DFT results

Task: estimate the RPBE//rev-vdW-DF2 result for the reaction Mo((CH3)3CN)2(N(CH3)2)2* → Mo(CH3C(CH2)(CH3)N)((CH3)3CN)(N(CH3)2)2* + H* on Mo(321) precovered with 5.4 Al per nm² (in-plane cell area 1.67 nm²).
Answer: Ea,app (from the gas-phase reactant) 1.60 eV

Task: estimate the r2SCAN+rVV10//rev-vdW-DF2 result for the reaction Ru(dmpd)2* → Ru(CH3C(CH)CHC(CH2)CH3)(dmpd)* + H* on Ru(0001) precovered with 10.1 H per nm² (1.59 nm² cell, dmpd: 2,4-dimethylpentadienyl) (remark: the same calculation in rev-vdW-DF2 missed its lab check on clean surfaces' barriers; the barrier may be too high, as the path starts above the reactants' lowest state; the search may have missed a lower arrangement of the layer; any barrier to entering the layer is left out; only an estimate, as no saddle converged).
Answer: Ea,app (from the gas-phase reactant) -0.70 eV

Task: estimate the RPBE//rev-vdW-DF2 result for the reaction Rh(acac)(CO)2* → Rh(acac)(CO)* + CO* on Rh(111) precovered with 10.2 O per nm² (1.57 nm² cell, acac: acetylacetonate) (remark: any barrier to entering the layer is left out; DFT didn't follow the whole path).
Answer: Ea,app (from the gas-phase reactant) 1.28 eV

Q: What does optB88-vdW//rev-vdW-DF2 give for the elementary step SiH4* → SiH3* + H* on the Si termination of tetragonal MoSi2(112) at 12.1 nm⁻² O precoverage (in-plane cell area 1.24 nm²) (remark: the same calculation in rev-vdW-DF2 missed its lab check on clean surfaces' barriers; the layer has a lower arrangement that the search missed; the barrier may be too high, as the path starts above the reactants' lowest state; the surface itself rearranges; the layer rearranges into a higher form than its reference, and a lower one may exist; may include a further rebuilding of the surface)?
A: The Ea,app (from the gas-phase reactant) is 1.02 eV.

Task: estimate the r2SCAN+rVV10//rev-vdW-DF2 result for the reaction AlH(CH3)2* → Al(CH3)2* + H* on Al-terminated θ-CuAl2(001) precovered with 2.2 acac per nm² (1.83 nm² cell, acac: acetylacetonate) (remark: the same calculation in rev-vdW-DF2 missed its lab check on clean surfaces' barriers; the layer has a lower arrangement that the search missed; the surface itself rearranges; counts from the reactant's rearranged layer).
Answer: Ea,app (from the gas-phase reactant) -1.20 eV

Task: estimate the r2SCAN+rVV10//rev-vdW-DF2 result for CH3CH(CH3)OH(ads) → CH3CH(CH3)O(ads) + H(ads) on Ir(111) at a F precoverage of 11.6 nm⁻² (in-plane cell area 1.03 nm²) (remark: the same calculation in rev-vdW-DF2 missed its lab check on clean surfaces' barriers; any barrier to entering the layer is left out).
Answer: Ea,app (from the gas-phase reactant) -1.19 eV

Task: estimate the RPBE//rev-vdW-DF2 result for the reaction SiH3OC(CH3)(CHC(CH3)(O))* → acac* + SiH3* on Ni/Si-terminated NiSi(111) (acac: acetylacetonate).
Answer: Ea,app (from the gas-phase reactant) 0.09 eV